Simulation summary

compound  symmetry  system  theory  near-Fermi-level density of states (DOS, window half-width ≈ 0.2 eV) [states/eV per atom]
Co2YSi2  I4/mmm  at p = 10 GPa  AM05  0.528